Computed values

| Compound | Case | Theory | Remark | Initial-state contribution to the Ga 1s binding energy shift from the average over Ga atoms in the defect-free film [eV] | Initial-state ΔBE(Ga 1s) vs. the same atom without the defect [eV] |
|---|---|---|---|---|---|
| amorphous In-Ga oxide (In:Ga = 1:2) | Ga atom (bonded to 4 O; 3.85 Å from the defect) at an O vacancy (charge +2; the missing O was bonded to 3 In and 1 Ga; nearest metals Ga at 2.3 Å, In at 2.3 Å, In at 2.4 Å, In at 2.7 Å and Ga at 2.9 Å) | r²SCAN | not checked against measurements; a learned potential made the glass; without the cell's charged background, about 0.2 eV higher per unit of positive charge; with the core hole its sign may differ | 0.18 | 0.17 |
| amorphous indium gallium oxide with an atomic In:Ga ratio of 1:5 | Ga atom (bonded to 4 O; 2.84 Å from the defect) at an O vacancy (charge +2; the missing O was bonded to 3 Ga; nearest metals Ga at 2.1 Å, Ga at 2.5 Å, Ga at 2.8 Å, Ga at 3.1 Å and Ga at 3.2 Å) | r²SCAN | not checked against measurements; a learned potential made the glass; without the cell's charged background, about 0.2 eV higher per unit of positive charge; with the core hole its sign may differ | -0.05 | -0.10 |
| amorphous gallium zinc oxide with an atomic Ga:Zn ratio of 5:1 | Ga atom (bonded to 4 O; 3.20 Å from the defect) at interstitial H (charge -1; as a hydroxyl; nearest metals Ga at 2.4 Å, Ga at 2.5 Å, Ga at 2.6 Å, Ga at 3.1 Å and Ga at 3.2 Å) | r²SCAN | not checked against measurements; a learned potential made the glass; metals trap two of the electrons; includes a lasting rearrangement of the glass; without the cell's charged background, about 0.2 eV higher per unit of positive charge; with the core hole its sign may differ | 0.26 | 0.10 |